Computed values

Task: estimate the r2SCAN meta-GGA result for Co$_2$Pd$_2$SbAs [P4mm].
Answer: theoretical bandgap 0.00 eV

Task: estimate the HSE06 hybrid DFT result for TaNbW2Co8 [P3m1] (-4.5% uniaxial strain along [1-100], other dimensions held).
Answer: theoretical bandgap 0.00 eV

Task: estimate the rev-vdW-DF2 result for Ag9InSn2 [P-6m2] (-1.5% biaxial strain in the (0001) plane).
Answer: theoretical bandgap 0.00 eV

Task: estimate the rSCAN result for Mo3As [Pm-3n] (on the lattice of Cr3As).
Answer: theoretical bandgap 0.00 eV

Q: What does vdW-DF2 give for Sc$_4$ZrO [C2/c] (+3% uniaxial strain along [100])?
A: The theoretical bandgap is 0.00 eV.

Q: What does HSE06+D3(BJ) give for HfZrS$_4$ [P-3m1]?
A: The theoretical bandgap is 1.63 eV.

Q: What does HSE06+D3 give for C$_8$H$_{26}$Al$_2$N$_4$ [P-1] (+2% biaxial strain in the (001) plane, other dimensions held)?
A: The theoretical bandgap is 4.99 eV.

Q: What does HSE06+D3 give for CS$_2$ (carbon bisulfide) [P4$_2$/mnm] (+1.5% biaxial strain in the (001) plane)?
A: The theoretical bandgap is 4.13 eV.